First-principles data

[r²SCAN on HSE06 geometries] AsGa, Ga antisite on the As site adjacent to a Ga antisite on the As site, charge -1, spin 1/2, about C1 symmetry, nucleus: As with 4 Ga at 2.44 to 2.47 Å, 3.93 Å from the atom with the most spin (remark: sensitive to the k-mesh): eQV_zz/h at the ⁷⁵As nucleus = -39.7 MHz, local spin population from Voronoi analysis = 0.067 electrons